Calculated properties

According to GGA-PBE, orthorhombic TiGeO<sub>4</sub> in Cmmm has an elastic Debye temperature of 736.6 K.
According to GGA-PBEsol, hexagonal Ni<sub>3</sub>Ta<sub>3</sub>GeSi<sub>2</sub> in P-62m (at 12 gigapascals) has a volume of 12.9 Å³ per atom.
At the GGA-PBEsol level, monoclinic GeSi<sub>5</sub>N<sub>8</sub> in Pm ((010) plane strained biaxially by +1.5%) shows an energy relative to the unstrained cell of 7.898 meV/atom and a mean in-plane stress, positive in tension of 7.761 GPa.
According to DFT-LDA, monoclinic SnSi<sub>7</sub>Ge<sub>8</sub> in Cm (remark: doubtful: it includes the strain energy of another functional's geometry) has a formation energy of 0.05 eV per atom.